crystal & case & functional & remark & μ_In (Hirshfeld) [Bohr magnetons] & total magnetisation [Bohr magnetons] \\
\hline
single In adatom on free-standing pristine graphene under 4% biaxial tensile strain & relaxed adsorption geometry & r²SCAN+rVV10 & the spin state depends on the k-mesh & 0.00 & 0.0 \\